Calculations on CuCo<sub>2</sub>Ni intermetallic (No. 119) with LDA yield a magnetocrystalline anisotropy energy density (positive for an easy axis) of -0.197 MJ/m³, a M<sub>orb</sub> for the most magnetic atomic species of 0.074 μ_B, a Voigt-Reuss-Hill Poisson ratio ν<sub>VRH</sub> of 0.316, a longitudinal sound speed in the polycrystalline material of 6.230 km s⁻¹, a polycrystalline transverse sound velocity of 3.233 km s⁻¹ and an elastic Debye temperature θ<sub>D</sub> of 496.2 K.
Calculations on FePtCu2 (I-4m2) with LDA yield a magnetocrystalline anisotropy energy density (positive for an easy axis) of 2.562 MJ/m³, a M<sub>orb</sub> for the most magnetic atomic species of 0.074 μ_B, a Voigt-Reuss-Hill Poisson ratio ν<sub>VRH</sub> of 0.355, a longitudinal sound speed in the polycrystalline material of 4.907 km s⁻¹, a polycrystalline transverse sound velocity of 2.328 km s⁻¹ and an elastic Debye temperature θ<sub>D</sub> of 340.4 K.